{"compound": "LaBiAl2O6", "space_group": "I-42m, tetragonal", "method": "revTPSS", "formation energy [eV per atom]": -2.79}
{"compound": "PbTi2SnO6", "space_group": "P4/mmm, tetragonal", "method": "MACE-MPA-0 (machine-learned potential)", "formation energy [eV per atom]": -2.39}
{"compound": "CSi2", "space_group": "P3m1, trigonal", "method": "DFT-PBE", "formation energy [eV per atom]": 0.54}
{"compound": "SrFeO2", "space_group": "P4/mmm, tetragonal", "system": "FM", "method": "WC", "remark": "doubtful", "formation energy [eV per atom]": -2.12}
{"compound": "TiPt2NiSi4", "space_group": "Pm, monoclinic", "method": "MACE-MPA-0 (machine-learned potential)", "formation energy [eV per atom]": -0.58}
{"compound": "Mo4AlCP2", "space_group": "P-3m1", "method": "SevenNet-0 (machine-learned potential)", "formation energy [eV per atom]": -0.38}
{"compound": "TiMo2", "space_group": "I4/mmm, tetragonal", "method": "PET-OMAD-S (machine-learned potential)", "formation energy [eV per atom]": -0.17}
{"compound": "In2GeSiO7", "space_group": "Cm", "method": "r2SCAN+D3(BJ)-ATM", "formation energy [eV per atom]": -2.20}
{"compound": "Fe5Co4Ni", "space_group": "P4/mmm, tetragonal", "method": "DFT-PBEsol", "remark": "doubtful", "formation energy [eV per atom]": 0.00}
{"compound": "lanthanum silver oxysulfide", "space_group": "I-4m2, tetragonal", "method": "DFT-r2SCAN", "remark": "doubtful: it includes the strain energy of another functional's geometry", "formation energy [eV per atom]": -1.71}
{"compound": "lithium auride", "space_group": "P2/m, monoclinic", "method": "DFT-PBE", "formation energy [eV per atom]": -0.48}
{"compound": "Ag4HfSe2S2", "space_group": "P-421m, tetragonal", "method": "DFT (LDA)", "formation energy [eV per atom]": -0.46}
{"compound": "PbSiGe2", "space_group": "F-43m", "method": "DFT-PBE", "formation energy [eV per atom]": 0.23}
{"compound": "InGa2As2Bi", "space_group": "P3m1, trigonal", "method": "PET-OMat-S (machine-learned potential)", "formation energy [eV per atom]": -0.09}
{"compound": "AlBP2", "space_group": "P-4m2, tetragonal", "method": "PET-OMat-S (machine-learned potential)", "formation energy [eV per atom]": -0.27}
{"compound": "Cu2Cd", "space_group": "P63/mmc, hexagonal", "observed": "Cu2Cd (MgZn2 type (C14), P63/mmc): formation enthalpy -6.4 kJ/mol (298 K)", "method": "PET-MAD-S 1.6 (machine-learned potential)", "formation energy [eV per atom]": 0.00}
{"compound": "Mg4SnSiO8", "space_group": "F-43m", "method": "DFT-r2SCAN", "remark": "doubtful: it includes the strain energy of another functional's geometry", "formation energy [eV per atom]": -2.76}
{"compound": "cadmium chloride", "space_group": "P-3m1, trigonal", "observed": "CdCl2 (R-3m): formation enthalpy -1.353 eV/atom (298 K)", "method": "PBE+D3(BJ)", "formation energy [eV per atom]": -1.18}
{"compound": "hafnium diselenide", "space_group": "P63/mmc, hexagonal", "method": "PET-MAD-S 1.6 (machine-learned potential)", "remark": "doubtful: it includes the strain energy of another functional's geometry", "formation energy [eV per atom]": -1.32}
{"compound": "Ti2NbAl5", "space_group": "Pmm2", "method": "DFT-PBEsol", "remark": "doubtful: it includes the strain energy of another functional's geometry", "formation energy [eV per atom]": -0.39}
{"compound": "Cd3In2SiO8", "space_group": "Cm, monoclinic", "method": "MACE-MPA-0 (machine-learned potential)", "formation energy [eV per atom]": -1.67}
{"compound": "Mn2ZrTiO6", "space_group": "R3", "method": "LAK", "remark": "doubtful: it includes the strain energy of another functional's geometry", "formation energy [eV per atom]": -2.97}
{"compound": "Sr2NbSnO6", "space_group": "I4/m, tetragonal", "method": "DFT-PBE", "remark": "doubtful: it includes the strain energy of another functional's geometry", "formation energy [eV per atom]": -2.44}
{"compound": "BaPbZr2O6", "space_group": "P4/mmm", "method": "WC", "remark": "doubtful: it includes the strain energy of another functional's geometry", "formation energy [eV per atom]": -2.94}
{"compound": "rock-salt indium monoselenide", "observed": "InSe (phase not stated): formation enthalpy -28 kcal/mol (298 K)", "method": "DFT (LDA)", "formation energy [eV per atom]": -0.47}
{"compound": "MoReS2Se2", "space_group": "P3m1, trigonal", "method": "r2SCAN+rVV10", "remark": "doubtful: it includes the strain energy of another functional's geometry", "formation energy [eV per atom]": -0.57}
{"compound": "Ca2ZrTiO6", "space_group": "Fm-3m, cubic", "method": "DFT-PBE", "formation energy [eV per atom]": -3.12}
{"compound": "GeMgSeTe", "space_group": "P-6m2, hexagonal", "method": "SCAN", "remark": "doubtful: it includes the strain energy of another functional's geometry", "formation energy [eV per atom]": -0.45}
{"compound": "Al4TeSe2S", "space_group": "P3m1, trigonal", "method": "PBE+D3(BJ)", "formation energy [eV per atom]": -0.59}
{"compound": "Bi5GaSe4Te5", "space_group": "P3m1, trigonal", "method": "PBEsol+D3(BJ)", "remark": "doubtful: it includes the strain energy of another functional's geometry", "formation energy [eV per atom]": -0.22}
{"compound": "InSbSe2Te", "space_group": "R3m, rhombohedral", "method": "PBE+D3(BJ)", "formation energy [eV per atom]": -0.29}
{"compound": "aluminum phosphate", "space_group": "I-42m, tetragonal", "observed": "AlPO4 (phase not stated): formation enthalpy -1733.8 kJ/mol, or -2.9949 eV/atom (single crystal, 298 K)", "method": "rev-vdW-DF2", "formation energy [eV per atom]": -2.46}